Computed values

| compound | space group | system | functional | remark | substitution energy E_sub [eV] |
|---|---|---|---|---|---|
| Pt3TeSSe4 | P3m1 | Cl substituting for Se (site 4 of 4), 1 in 16 | HSE06+D3(BJ) | doubtful: it relaxed to a cell whose proportions differ from the given one's by over 8% | 0.89 |